Computed values

- monoclinic zirconium oxide, F-F pair (F$_\text{O}$–F$_\text{i}$), charge -1, spin 1/2, on the O site with 3 Zr at a mean 2.09 Å, about C1 symmetry, nucleus: Zr with 6 O at 2.13 to 2.30 Å and 2 F at 2.31 to 2.52 Å, with the most spin: PBEsol on HSE06 geometries (remark: not checked against measurements) quadrupole interaction constant eQV_zz/h for zirconium-91 40.7 MHz